Q: What does r2SCAN with a full core hole give for an O atom (neighbours In at 2.11 Å (which has 6 O), In at 2.16 Å (6 O), In at 2.17 Å (6 O), In at 2.21 Å (6 O)) in a-InGaZnO₄ (low density, 5.53 g/cc) (defect-free, quenched sample 6, 1 eV broadening, energy scale calibrated to ZnO's measured peak) (remark: not checked against measurements; a learned potential made the glass)?
A: The O K-edge σ_abs at peak 1 of 2 is 1.05 Mb and the absolute height of the 2nd of 2 peaks in the oxygen K-edge absorption spectrum is 0.88 Mb.